Calculated properties

| compound | case | functional | remark | result |
|---|---|---|---|---|
| OH-terminated α-cristobalite SiO2(101) (4.9 single silanols/nm²) | etch step (*CH2)2(*O)SiF + H2O(g) → (*CH2)(*O)SiF(OH) + *CH3 (H2O breaking the Si-C back bond; CH2 in place of two of the site's O neighbours), surface area of 1.63 nm² per cell | r2SCAN+rVV10 | - | Bader charge of the reacting Si atom at the transition state 3.18 e; Bader charge of the reacting C atom at the transition state -1.33 e; Bader charge of the reacting O atom at the transition state -1.36 e; Bader charge of the reacting H atom at the transition state 0.54 e |
| a-Si3N4 slab terminated by NH2 (4.3 nm⁻²) and NH (4.3 nm⁻²) | reaction butanal → C4H8O* (in which the surface's Si-N bond parts), A = 1.16 nm² per cell | r2SCAN+rVV10 | one patch of a glass that a learned potential made; the slab has a lower form | Bader charge of the reacting Si atom at the transition state 3.17 e; Bader charge of the reacting N atom at the transition state -1.68 e; Bader charge of the reacting C atom at the transition state 0.98 e; Bader charge of the reacting O atom at the transition state -1.27 e |